We ran PBEsol0 on ordered Sn0.5Ge0.25Si0.25 (R3m) and found that its computed min. direct gap is 1.046 eV.
When TmCd (Pm-3m) (on the lattice of TmZn) is calculated with DFT (LDA) (remark: without LO-TO splitting), the highest Γ-point phonon frequency is 152 cm^-1.
We ran GW (G0W0@PBE) on rhombohedral potassium niobium oxide and found that its computed min. direct gap is 4.817 eV.
When AlY5N6 (P-6m2) is calculated with DFT-PBEsol, the mass density is 4.859 g/cc, the nearest-neighbor distance averaged over all atoms is 2.204 Å, the cell length a is 3.933 Å, the lattice parameter c is 14.18 Å and the mean Y-site bond distance (CN = 4) is 2.287 Å.